* As-for-Ge substitution on the amorphous side of the Ti0.33(Si,Ge)0.67/Si0.5Ge0.5 junction (sample 4, site 5, local environment: 3 Ti, 2 Ge, 1 Si): HSE06 + spin-orbit coupling impurity segregation energy from the bulk -1.31 eV, electron barrier height shift -0.071 eV
* a-Ti0.33Si0.67/Si interface model 4 with Ga_Si in plane 2 (site 2, 4 Si in the first shell): HSE06 + spin-orbit coupling impurity segregation energy from the bulk -0.69 eV, electron barrier height shift 0.470 eV
* P_Si on the film side of the a-Ti0.50(Si,Ge)0.50/Si0.5Ge0.5 contact (wide sample 3, site 19, neighbors: 7 Ti + 1 Ge + 1 Si): HSE06 + spin-orbit coupling impurity segregation energy from the bulk -1.13 eV, electron barrier height shift -0.002 eV
* a-Ti0.50Si0.50/Si interface model 16 with B_Si in plane 3 (site 2, 4 Si in the first shell): HSE06 (unrelaxed, k points: 2) impurity segregation energy from the bulk -0.56 eV, electron barrier height shift 0.437 eV